First-principles data

| formula | system | theory | remark | result |
|---|---|---|---|---|
| gaseous NiOF⁺ | quintet, cation of: fluorooxonickel | r2SCAN-D4//ωB97X-D3(BJ) | the triplet is spin-contaminated, so the true gap may differ much; a ground state's spin is unsure | electronic energy of the triplet state with respect to the quintet state 0.38 eV |
| fluorinated (1̄11) surface of monoclinic ZrO₂ with 18.0 F atoms per nm² | reaction Zr* + 4 F* + 4 HCl(g) → Zr vacancy + ZrCl4(g) + 4 HF(g) at a top Zr atom (originally bonded to already come out onto the surface, 6.4 Å from its site, and has 6 F), with surface reconstruction, 1.33 nm² surface cell | HSE06-D3(BJ)//r2SCAN+rVV10 | r2SCAN+rVV10 missed its lab check on which materials etch; the surface has many rebuilt forms, and lower ones may exist; the surface is metastable, as it has a lower form | overall energy of reaction per atom etched 3.02 eV |